K2Ni2(SO4)3 (P213); r²SCAN+U; ΔE to next VB (same spin): 0.00 eV
Ni3OF5 (P1); r²SCAN+U; ΔE to next VB (same spin): 0.16 eV